| Crystal | Theory | Ideal work of separation (W_sep) [J/m^2] | Shortest interfacial contact distance [Å] | Dipole potential step across the interface [eV] |
|---|---|---|---|---|
| Fm-3m RbF(100) on P42/nmc HfO2(001) | r2SCAN+rVV10 | 0.222 | 2.92 | -0.344 |